Calculated properties

AlN in P63mc, wurtzite structure, in compression along [10-10], other stresses relaxed
functional: r2SCAN
transverse strain (along [-12-10], at 0.8% compressive strain): 0.2 %
transverse strain (along [-12-10], at 2% compressive strain): 0.6 %
transverse strain (along [-12-10], at 4% compressive strain): 1.4 %
transverse strain (along [-12-10], at 6% compressive strain): 2.3 %
transverse strain (along [-12-10], at 8% compressive strain): 3.4 %
transverse strain (along [-12-10], at 10% compressive strain): 4.7 %